[PET-MAD, in a cluster expansion on structures that the potential relaxed and DFT didn't] MgZn2Te3 in Cc, pair: Mg Zn (remark: not scaled to DFT): antisite fraction at 1000 K (MLIP cluster expansion scaled to DFT) = 66.7 %, ordering energy from an MLIP-based cluster expansion, scaled to DFT = 0.0 meV/atom